Calculated properties

Formula	Symmetry	Case	Functional	Result
Zr2Te	Cmcm, orthorhombic	under biaxial strain of +3% in the (010) plane, other dimensions fixed	r2SCAN	⟨d_NN⟩ 3.053 Å; shortest Zr nearest-neighbour distance 3.026 Å; maximum first-shell bond length around zirconium 3.285 Å
C10H10Br4N2Pt	C2/m, monoclinic	-	rVV10	electron effective mass 2.75 m0